DFT results

At the r2SCAN level, TiNbCo2Cu [P42/mnm] shows a density of states within about 0.4 eV of the Fermi level of 0.775 states/eV per atom and an energy relative to the Pmc21 order of -0.795 meV/atom. At the r2SCAN level, AlGa5Ag4 [P4/mmm] (remark: doubtful) shows a density of states within about 0.2 eV of the Fermi level of 0.277 states/eV per atom. At the SevenNet-0+D3(BJ) (machine-learned potential) level, Ga2CaAsPO7 [R3] shows an energy of formation of -1.97 eV per atom. At the r2SCAN-L level, VS2H [R3m] (+3% strain along [1-100], no Poisson relaxation) shows a hole mass (harmonic mean over directions) of 1.606 m_e. At the HSE06+D3 level, Sn6H16O4P2 [P-1] (+1.5% biaxial strain in the (100) plane) shows a mean electron mass of 0.60 electron masses. At the PET-OMat-S (machine-learned potential) level, TiCo2NiAl2 [Amm2] shows a bulk modulus of 158 GPa. At the r2SCAN level, Zr2AuGa3 [R-3m] shows a volume of 17.4 Å³ per atom. According to HSE06, InAgTeSe [Pc] (P1 ordering, 50% unlike pairs) has a volume of 31.2 Å³ per atom. At the HSE06 level, GaIn3N4 [R-3m] (at 2.5 GPa) shows a calculated smallest direct gap of 1.642 eV. At the PBEsol+D3 level, SnCdAg2Se3Te [Cm] (remark: doubtful: it includes the strain energy of another functional's geometry) shows an energy of formation of -0.22 eV per atom. At the PBEsol level, BeLi2SiTe4 [P1] (+4.5% equibiaxial strain in (001), other strain components zero) (remark: doubtful) shows a mean electron mass of 0.46 electron masses. At the r2SCAN+SOC level, Sc2SbSe [R-3m] shows a density of states within about 0.2 eV of the Fermi level of 0.477 states/eV per atom and a mean Fermi velocity of 5.016 10⁵ m/s. At the MACE-MPA-0 (machine-learned potential) level, In4STe5 [C2/m] shows a lowest optical phonon at the zone centre (negative if imaginary) of -50.28 cm⁻¹. According to PBEsol, TaWCo6 [Pmm2] (-2% biaxial strain in the (001) plane) has a lattice constant a of 3.974 Å, a lattice constant b of 4.980 Å, a lattice constant c of 4.520 Å, a density of 13.34 g/cm³, a mean distance to the nearest neighbour of 2.439 Å and a shortest distance from W to its first shell of neighbours of 2.492 Å. At the SOGGA level, MnFe4Pt15 [P4/mmm] shows a density of states within about 0.4 eV of the Fermi level of 1.036 states/eV per atom, a spin polarisation near the Fermi level of -30.55 % and a largest spin moment on one atom of 3.784 μB. At the PBEsol level, CdSbTe2Cl [C2/m] shows a volume of 30.3 Å³ per atom. According to r2SCAN, ScRb2SbSe4 [P2/m] has a density of 4.621 g/cm³, a mean distance to the nearest neighbour of 2.945 Å, a lattice constant a of 7.222 Å, a lattice constant b of 4.120 Å, a lattice constant c of 8.231 Å and a β of the conventional cell of 106.5 °. At the PBEsol level, TaTiO4 [P2_1/c] shows a volume of 11.0 Å³ per atom. According to PBEsol, Pd15Nb2HfSi3 [Cmmm] (uniaxially strained by +1.6% along [010]) has a volume of 15.2 Å³ per atom. According to PET-OMAD-S (machine-learned potential), Sc4CSeS2 [P-1] has a transverse speed of sound in a polycrystal of 4.164 km/s and an elastic Debye temperature of 538.7 K. At the HSE06 level, Mn6GaGe [P4/mmm] (-1% biaxial strain in the (100) plane) shows a net moment of 1.00 μB per atom. At the PBEsol+DMFT level, V2MgO5 [Cmcm] (at 9 GPa) shows a calculated band gap of 1.08 eV. According to HSE06+D3(BJ), CH7Al3O [P-1] (cell parameters taken from CH7Ga3O) has a calculated smallest direct gap of 3.065 eV. At the vdW-DF-C09 level, MoLi2Se4 [Fd-3m] (remark: without LO-TO splitting) shows a top optical phonon of 343 cm⁻¹. At the HSE06 level, CoRhTiGe [R3m] shows a net moment of 0.00 μB per atom. At the r2SCAN+D3(BJ) level, In3ScSe4Te2 [Cm] (cell parameters taken from ScSb3Se4Te2) shows a calculated smallest direct gap of 0.320 eV. At the BEEF-vdW level, CdZn4Mg6Si [Cmmm] (remark: doubtful) shows a density of states within about 0.4 eV of the Fermi level of 0.322 states/eV per atom. At the PBEsol level, PdNbSi [Pnma] (uniaxially strained by +2% along [100]) shows a volume of 14.9 Å³ per atom. At the HSE06 level, Ga6Ni5Mn [Immm] ((001) in-plane biaxial strain of +2%) (remark: not the ground state; doubtful: it relaxed to a cell whose proportions differ from the given one's by over 8%) shows a calculated band gap of 0.00 eV. At the N12-SX level, BiTiSr2O6 [R-3] shows a calculated band gap of 0.00 eV. According to PBEsol, Ni2Cu2TeO6 [C2/m] has a density of 6.422 g/cm³, a mean distance to the nearest neighbour of 2.021 Å, a lattice constant a of 5.394 Å, a lattice constant b of 8.809 Å, a lattice constant c of 5.370 Å and a β of the conventional cell of 108.4 °. At the WC level, AuBGeS4 [I-4] shows a hole mass (harmonic mean over directions) of 1.134 m_e.